First-principles data

Fe<sub>2</sub>Pd<sub>3</sub>Ni<sub>3</sub> in Pmmm, (001) biaxial strain, ε = -3% by MACE-MPA-0 (machine-learned potential) -> E<sub>strain</sub> 18.84 meV per atom, average in-plane stress (tensile positive) -8.387 GPa
ordered Sr<sub>0.2</sub>Ca<sub>0.8</sub>Ag in P4/mmm, (001) biaxial strain, ε = +1% by r2SCAN+SOC -> density of states within about 0.2 eV of the Fermi energy 0.679 states/eV per atom
In<sub>3</sub>B<sub>2</sub>SbAs<sub>4</sub> in Imm2 by SG4 -> calculated energy gap 0.00 eV
FeCo<sub>3</sub>Ni in Pmm2, at the lattice parameters of IrCo<sub>3</sub>Ni by HSE06 hybrid DFT (remark: doubtful: the cells may be in different spin or electronic states, so their differences needn't come from the stated change) -> magnetic moment 0.67 μB/atom